{"compound": "self-trapped hole center in the peroxide configuration (q = +2) in a low-density (4.75 g/cm³) a-InGaZnO4 model", "system": "within a few Å of a VBM O site, initial bond lengths: O–Zn 1.92 and 1.94 Å, O–In 2.12 Å", "method": "DFT-HSE06", "remark": "a learned potential made the glass; not checked against measurements, and a related check on crystals missed; a single hole may be bound too weakly; one site in one model; includes a lasting rearrangement of the glass", "transition level below conduction band (+2/+1) [eV]": 1.52, "transition level above valence band (+2/+1) [eV]": 1.05}